CsGaH4 (P42/nmc)
functional: r2SCAN
in-plane (ab) hole effective mass: 2.0 m₀
m$_h$* (∥ c): 18 m₀

C$_{18}$H$_{16}$N$_6$ (P2$_1$/c)
functional: r²SCAN+rVV10
hole effective mass at 4° from the normal to the bc plane: 8.7 m₀
effective hole mass along a direction tilted 4° from the c axis: 35 m₀

Ac2CoFeO6 (P4/mmm)
functional: r²SCAN+U
in-plane (ab) hole effective mass: 0.80 m₀
m$_h$* (∥ c): 1.3 m₀

AgGe$_2$BO$_6$ (C2/c)
functional: r2SCAN
effective hole mass along a direction tilted 3° from the c axis: 10 m₀
m$_h$* (∥ b): 17 m₀
hole effective mass at 3° from the normal to the bc plane: 46 m₀

UBrF$_2$ (Cmcm)
functional: r²SCAN+U
m$_h$* (∥ c): 25 m₀
m$_h$* (∥ b): 27 m₀
a-axis hole mass m$_h$,a: 29 m₀

NaBiIn$_4$S$_8$ (R3m)
functional: r²SCAN+rVV10
in-plane (ab) hole effective mass: 1.9 m₀
m$_h$* (∥ c): 0.79 m₀

Ba2MnF6 (P-3m1)
functional: r²SCAN+U
in-plane (ab) hole effective mass: 8.3 m₀

CaC2-type BaC$_2$
functional: r2SCAN
in-plane (ab) hole effective mass: 17 m₀
m$_h$* (∥ c): 0.54 m₀

C6H10CdCl4N2 (P21/c)
functional: r²SCAN+rVV10
hole effective mass at 2° from the normal to the bc plane: 0.96 m₀
m$_h$* (∥ b): 1.9 m₀
effective hole mass along a direction tilted 2° from the c axis: 2.1 m₀

C$_8$H$_{12}$Cl$_2$CuN$_6$ (P2$_1$/c)
functional: r²SCAN+rVV10
effective mass of holes at 2° to the a-axis: 13 m₀
m$_h$* (∥ b): 17 m₀

Sr$_3$EuIrO$_6$ (R$\bar{3}$c)
functional: r2SCAN
in-plane (ab) hole effective mass: 3.5 m₀
m$_h$* (∥ c): 4.5 m₀

MgGe3Br8 (R-3m)
functional: r²SCAN+rVV10
in-plane (ab) hole effective mass: 1.8 m₀
m$_h$* (∥ c): 2.6 m₀

BaScS$_2$F (P4/mmm)
functional: r2SCAN
in-plane (ab) hole effective mass: 0.43 m₀
m$_h$* (∥ c): 2.9 m₀

AsBaCuSe3 (No. 11)
functional: r²SCAN+rVV10
m$_h$* (∥ b): 0.43 m₀
effective mass of holes at 7° to the a-axis: 13 m₀

KNbBr$_6$ (C2/c)
functional: r²SCAN+rVV10
effective mass of holes at 10° to the a-axis: 2.3 m₀
hole effective mass at 10° from the normal to the ab plane: 8.2 m₀
m$_h$* (∥ b): 11 m₀

SrCa$_2$PdO$_5$ (Immm)
functional: r2SCAN
a-axis hole mass m$_h$,a: 0.72 m₀
m$_h$* (∥ b): 2.9 m₀

Sr3PbNiO6 (R-3c)
functional: r²SCAN+U
in-plane (ab) hole effective mass: 7.2 m₀
m$_h$* (∥ c): 7.9 m₀

K$_2$PbUTe$_4$ (P2/m)
functional: r²SCAN+rVV10
m$_h$* (∥ b): 0.44 m₀
effective mass of holes in the [101] direction: 43 m₀

K$_2$CeW$_3$O$_{12}$ (R$\bar{3}$m)
functional: r2SCAN
in-plane (ab) hole effective mass: 4.2 m₀
m$_h$* (∥ c): 1.5 m₀

Mn(BF4)2 (C2/m)
functional: r²SCAN+U+rVV10
m$_h$* (∥ c): 3.8 m₀

Cs$_2$LiGaCl$_6$ (P$\bar{3}$m1)
functional: r²SCAN+rVV10
in-plane (ab) hole effective mass: 2.5 m₀
m$_h$* (∥ c): 3.0 m₀

ZrO$_2$ (Pnma)
functional: r2SCAN
m$_h$* (∥ b): 1.4 m₀
m$_h$* (∥ c): 3.0 m₀
a-axis hole mass m$_h$,a: 3.2 m₀

CsEuZnO3 (Cmcm)
functional: r2SCAN
a-axis hole mass m$_h$,a: 1.1 m₀
m$_h$* (∥ c): 9.1 m₀

La$_8$Ga$_2$Ti$_2$O$_{19}$ (Pm)
functional: r2SCAN
m$_h$* (∥ b): 5.4 m₀
m$_h$* (∥ c): 24 m₀